Simulation summary

Crystal	Space group	Case	Theory	Remark	Result
monoclinic cesium tetrafluoroantimonate(III) (CsSbF$_4$)	No. 5	(100) face, 11.3 Å thick film	HSE03	-	calculated lowest direct band-gap energy E$_{dir}$ 5.497 eV
Ca2IrPd3Ga4	P-4m2	-	r2SCAN	-	lattice parameter along the a axis 4.255 Å; c-axis lattice parameter 10.26 Å
trigonal Cs$_2$IrPdO$_6$	No. 164	-	mTASK	not the ground state	highest spin magnetic moment among all atomic sites 1.562 Bohr magnetons
monoclinic ordered Cs$_{0.5}$Rb$_{0.5}$Ag$_3$Te$_2$	No. 12	-	HISS	-	hole eff. mass (directional harmonic avg.) 0.625 m_e; polycrystalline shear modulus in the Voigt-Reuss-Hill approximation 5.48 GPa; E$_{VRH}$ 13.70 GPa; polycrystalline Poisson's ratio ν (Hill average) 0.251; aggregate compressional wave velocity V$_P$ 1.842 km/s; aggregate shear-wave velocity V$_S$ 1.063 km/s